Calculated properties

Q: What does the Bethe-Salpeter equation for an X-ray absorption spectrum (on r2SCAN's bands) give for CuNbO₃ [C2/m] (remark: at one of O's 4 sites)?
A: The Bethe–Salpeter O 1s photoabsorption cross section at the lowest-energy peak is 1.71 Mb.

Task: estimate the the Bethe-Salpeter equation for an X-ray absorption spectrum (on r2SCAN's bands) result for Ca₂Al₃O₆F [P1̄] (remark: at one of O's 12 sites).
Answer: Bethe–Salpeter O 1s photoabsorption cross section at the lowest-energy peak 1.71 Mb

Q: What does the Bethe-Salpeter equation for an X-ray absorption spectrum (on r2SCAN's bands) give for Sr₂Hf₇O₁₆ [R3̄] (remark: at one of O's 4 sites)?
A: The Bethe–Salpeter O 1s photoabsorption cross section at the lowest-energy peak is 2.00 Mb.

Task: estimate the the Bethe-Salpeter equation for an X-ray absorption spectrum (on r2SCAN's bands) result for Sr₂CeO₄ [Pbam] (remark: at one of O's 2 sites).
Answer: Bethe–Salpeter O 1s photoabsorption cross section at the lowest-energy peak 1.23 Mb

Task: estimate the the Bethe-Salpeter equation for an X-ray absorption spectrum (on r2SCAN's bands) result for Ba₄Nd₄Zn₃PtO₁₅ [P6₃mc] (remark: at one of O's 4 sites).
Answer: Bethe–Salpeter O 1s photoabsorption cross section at the lowest-energy peak 1.54 Mb

Q: What does the Bethe-Salpeter equation for an X-ray absorption spectrum (on r2SCAN's bands) give for Mg3WO6 [R-3] (remark: at one of O's 2 sites)?
A: The Bethe–Salpeter O 1s photoabsorption cross section at the lowest-energy peak is 1.76 Mb.

Q: What does the Bethe-Salpeter equation for an X-ray absorption spectrum (on r2SCAN's bands) give for Ge₃As₂O₉ [P6₃/m] (remark: at one of O's 2 sites)?
A: The Bethe–Salpeter O 1s photoabsorption cross section at the lowest-energy peak is 2.15 Mb.

Q: What does the Bethe-Salpeter equation for an X-ray absorption spectrum (on r2SCAN's bands) give for In₇GeIrO₈ [F4̄3m] (remark: at one of O's 2 sites)?
A: The Bethe–Salpeter O 1s photoabsorption cross section at the lowest-energy peak is 1.78 Mb.

Q: What does the Bethe-Salpeter equation for an X-ray absorption spectrum (on r2SCAN's bands) give for LiAlAs₂O₇ [C2] (remark: at one of O's 4 sites)?
A: The Bethe–Salpeter O 1s photoabsorption cross section at the lowest-energy peak is 2.49 Mb.

Q: What does the Bethe-Salpeter equation for an X-ray absorption spectrum (on r2SCAN's bands) give for La₂SiO₅ [C2/c] (remark: at one of O's 5 sites)?
A: The Bethe–Salpeter O 1s photoabsorption cross section at the lowest-energy peak is 2.13 Mb.

Q: What does the Bethe-Salpeter equation for an X-ray absorption spectrum (on r2SCAN's bands) give for Nd4Cu2O7 [C2/m] (element: O, site: O3) (remark: at one of O's 4 sites)?
A: The Bethe–Salpeter O 1s photoabsorption cross section at the lowest-energy peak is 1.48 Mb.

Q: What does the Bethe-Salpeter equation for an X-ray absorption spectrum (on r2SCAN's bands) give for GaSiO₃ [P3̄1m]?
A: The Bethe–Salpeter O 1s photoabsorption cross section at the lowest-energy peak is 0.98 Mb.